Computed values

PBEsol gives calcium tungsten manganese phosphide (CaWMnP₂) in I4̄m2 (+2% uniaxial strain along [100]) an atomic volume of 16 Å³/atom. SevenNet-0 (machine-learned potential) predicts that AgSrAsS₄ in I4̄ has a min. optical phonon freq. at Γ (imag. as negative) of 19.23 1/cm. PET-OMat-S (machine-learned potential) gives ordered ScTe₀.₅S₀.₅ in R3m an incompressibility of 80 GPa. HSE06 predicts that Mn₂CSb in P6₃/mmc has a net magnetic moment μ of 2.0 Bohr magnetons per atom. r2SCAN+D3(BJ) predicts that Hf₂TeOH₂Br₂ in Pm has a ΔH_f of -1.5 eV/atom. SevenNet-0 (machine-learned potential) predicts that Mn3Fe2Co2 in R3m (remark: without LO-TO splitting) has an ω_max(Γ) of 305 1/cm. EV93 gives MgLi4P2 in P42/mnm a calculated direct gap E_g,dir of 0.423 eV. PBEsol+D3 predicts that La4SeS3O4 in Cm (at 4 GPa) has an electron band mass of 0.50 m_e. r2SCAN predicts that palladium selenide (Pd₃Se₄) in C2/m (-1.5% uniaxial strain along [100]) has a unit cell dimension a of 12.66 Å, a unit-cell parameter b of 3.853 Å, a c-axis lattice parameter of 6.410 Å, a crystal density of 7.686 g/cc, a mean nearest-neighbor separation of 2.548 Å and a minimum distance from Pd to its nearest neighbors of 2.533 Å. PBE0 predicts that the Ba-Ag-Bi compound BaAgBi in P6₃/mmc (+3% biaxial strain in the (11-20) plane, other dimensions held) (remark: doubtful: the k-points may have missed a band edge, or a crossing of bands) has a calculated direct gap E_g,dir of 0.758 eV. LDA predicts that the Ta-Fe-Ga compound TaFeGa₅ in P4/mmm (-2.25% biaxial strain in the (001) plane, other dimensions held) (remark: doubtful: the k-mesh, or the interpolation on it, may be too coarse) has a density of states within about 0.2 eV of the Fermi energy of 0.448 states/eV per atom. r2SCAN predicts that Ba2RuPbS6 in P4/mmm (at 2 GPa) (remark: doubtful) has a spin polarization around the Fermi energy of -52.28 %.